Within LDA, Mn2CuAs2O8 (space group P-1) (remark: doubtful: the moment doesn't fit the electron count, so bands are partly filled on this k-mesh) is found to have a highest spin moment of any atom of 4.651 Bohr magnetons.
A thin (010)-oriented layer of FeMn5 (around 11 angstroms thick, outermost manganese swapped out for vanadium) was studied in PBEsol (remark: doubtful), where its highest spin moment of any atom equals 0.580 Bohr magnetons.
NaZr2TiF11 (space group C2/m) was studied in r2SCAN, where its highest spin moment of any atom equals 1.402 Bohr magnetons.
Within r2SCAN, the neutral point defect Li(i) in monoclinic Ti2WHfO8 (space group #12) (36-atom simulation cell) is found to have a highest spin moment of any atom of 0.831 Bohr magnetons.